Task: estimate the WC result for VHfCN (R3m) (-1.5% biaxial strain in the (0001) plane).
Answer: density of states N(E) averaged over approximately EF ± 0.2 eV 0.406 states/eV per atom, mean Fermi velocity ⟨vF⟩ 4.287 10⁵ m/s, E_strained − E_unstrained 7.976 meV/atom and mean in-plane stress (negative in compression) -8.872 GPa

Q: What does DFT-PBEsol give for Fe3Co3Pt2 (Pmmm) (+2.25% strain along [100], no Poisson relaxation)?
A: The density of states N(E) averaged over approximately EF ± 0.2 eV is 0.987 states/eV per atom, the spin polarization ratio near the Fermi energy is -60.95 % and the largest single-site spin moment (m_max) is 2.817 Bohr magnetons.

Q: What does DFT (LDA) give for NaMoC3 (Pm-3m)?
A: The density of states N(E) averaged over approximately EF ± 0.2 eV is 0.687 states/eV per atom, the C11 is 387.3 GPa, the C12 is 29.98 GPa and the C44 is -2.32 GPa.

Q: What does rSCAN give for ZrTa4C5 (R-3m)?
A: The density of states N(E) averaged over approximately EF ± 0.2 eV is 0.268 states/eV per atom.

Task: estimate the RPBE+D3 result for CuGaO2 (P3m1) (P = 4 GPa).
Answer: density of states N(E) averaged over approximately EF ± 0.2 eV 0.439 states/eV per atom and mean Fermi velocity ⟨vF⟩ 1.170 10⁵ m/s

Q: What does r2SCAN+rVV10 give for ordered PtGe0.25Si0.75 (Pm)?
A: The density of states N(E) averaged over approximately EF ± 0.2 eV is 0.219 states/eV per atom.

Q: What does DFT (LDA) give for HfAgTeSe (R3m) (at 8 GPa)?
A: The density of states N(E) averaged over approximately EF ± 0.2 eV is 0.502 states/eV per atom and the mean Fermi velocity ⟨vF⟩ is 4.999 10⁵ m/s.

Q: What does DFT (LDA) give for Co2PtRh (Cmmm)?
A: The density of states N(E) averaged over approximately EF ± 0.2 eV is 1.557 states/eV per atom, the mean Fermi velocity ⟨vF⟩ is 2.889 10⁵ m/s, the spin polarization ratio near the Fermi energy is -22.87 % and the largest single-site spin moment (m_max) is 1.707 Bohr magnetons.